- monoclinic P4O3S3 (C2): MACE-MPA-0+D3(BJ) (machine-learned potential) formation energy -0.86 eV per atom